Crystal  System  Theory  Remark  Result
Ir substituting for one Si atom at a depth of 2.6 Å in Si-terminated RhSi(011) (MnP structure)  shortest axis b, longest axis c  r²SCAN+rVV10 on rescaled rev-vdW-DF2 geometries  the same calculation in rev-vdW-DF2 missed its lab check on pure metals  substitutional formation energy E_form (Ir supplied by solid iridium, Si removed to solid silicon) 3.60 eV; E_segr from a like site at 4.2 Å depth to this site (negative if exothermic) -0.35 eV
substitutional Sn at a site 4.4 Å below the Ru(10-11) surface  -  RPBE on rescaled rev-vdW-DF2 geometries  the same calculation in rev-vdW-DF2 missed its lab check on pure metals  substitutional defect formation energy with chemical potentials from solid α-Sn and solid Ru 0.80 eV